DFT results

compound  symmetry  method  remark  energy of mixing from ZrTi3O8 and ZrTi3S8 in the Cmmm structure [meV/atom]
ZrTi3S6O2  Amm2  DFT-PBEsol  doubtful: the cell and its end members may not have kept one structure  80.66